First-principles data

HfZr₂C₃ (space group I4/mmm), C-site O (O_C) (next to 4 Hf and 2 Zr), 1 in every 15 substituted
functional: DFT (r2SCAN)
length of lattice vector a: 3.312 Å
c: 14.05 Å
doped-site bond distance d_avg, averaged over the 6 nearest neighbours: 2.395 Å
atomic volume change ΔΩ/Ω0: -0.289 %

PtNi₃GeSi₃ (space group R3), Ge-site As (As_Ge), 1 in every 4 substituted
functional: DFT (r2SCAN)
length of lattice vector a: 6.471 Å
c: 8.282 Å
doped-site bond distance d_avg, averaged over the 13 nearest neighbours: 2.725 Å
atomic volume change ΔΩ/Ω0: 0.780 %

kesterite Cu₂ZnGeTe₄, Zn-site Ni (Ni_Zn), 1 in every 4 substituted
functional: DFT (r2SCAN)
length of lattice vector a: 5.983 Å
c: 11.97 Å
doped-site bond distance d_avg, averaged over the 4 nearest neighbours: 2.479 Å
atomic volume change ΔΩ/Ω0: -1.554 %

stannite Cu₂CdGeSe₄, Se-site I (I_Se), 1 in every 16 substituted
functional: DFT (r2SCAN)
length of lattice vector a: 5.806 Å
c: 11.27 Å
doped-site bond distance d_avg, averaged over the 4 nearest neighbours: 2.798 Å
atomic volume change ΔΩ/Ω0: 2.779 %

Ag₃MnF₇, (010) slab, roughly 11 angstroms thick, using the ordered phase's crystallographic axes
functional: DFT (PBEsol)
length of lattice vector a: 5.922 Å
b-axis length: 7.323 Å
average nearest-neighbor distance: 1.956 Å
thickness t measured between outermost atomic centres: 9.892 Å

Cs₂Ag₂HfSe₄ (space group C222), Hf-site Nb (Nb_Hf), 1 in every 4 substituted
functional: DFT (r2SCAN)
length of lattice vector a: 6.334 Å
b-axis length: 14.49 Å
c: 6.306 Å
doped-site bond distance d_avg, averaged over the 4 nearest neighbours: 2.493 Å
atomic volume change ΔΩ/Ω0: -0.218 %

ordered In₀.₂₅Ga₀.₇₅P₀.₂₅As₀.₇₅ (space group P1)
functional: DFT (r2SCAN)
length of lattice vector a: 4.038 Å
b-axis length: 7.013 Å
c: 7.022 Å

FeIr₆Pt (space group P4/mmm), Ir-site Ag (Ag_Ir) (next to 2 Fe, 8 Ir and 2 Pt), 1 in every 24 substituted
functional: DFT (r2SCAN)
length of lattice vector a: 3.850 Å
c: 7.669 Å
doped-site bond distance d_avg, averaged over the 12 nearest neighbours: 2.757 Å
atomic volume change ΔΩ/Ω0: 0.522 %

Y6ZnTe2 (space group P-62m)
functional: DFT (r2SCAN)
length of lattice vector a: 8.405 Å
c: 4.073 Å

LaAl3Si (space group I4mm), Ga substituting for Al (5-fold site), 1 in 15
functional: DFT (r2SCAN)
length of lattice vector a: 4.253 Å
c: 11.08 Å
doped-site bond distance d_avg, averaged over the 5 nearest neighbours: 2.582 Å
atomic volume change ΔΩ/Ω0: -0.412 %

Ba2FeNbO6 (space group Fm-3m)
functional: DFT (r2SCAN)
remark: not the ground state
length of lattice vector a: 8.116 Å

Fe₂IrZn (space group Cmmm)
functional: DFT (PBEsol)
length of lattice vector a: 5.123 Å
b-axis length: 7.412 Å
c: 2.615 Å